DFT results

Crystal & Space group & Theory & Mean atomic volume [Å³/atom] \\
\hline
Al2CuPN4 & I-4, No. 82 & r2SCAN & 9.9 \\
Sc2Hf3CN4 & Cmcm & r2SCAN & 11.7 \\
NiFeGe & F-43m, No. 216 & r2SCAN & 14.2 \\
Nb5In4CuO20 & P-1, No. 2 & r2SCAN & 11.9 \\